Simulation summary

crystal & space group & theory & average volume per atom [Å³/atom] \\
\hline
YGa3N4 & Pm & PET-OMat-S (machine-learned potential) & 13.3 \\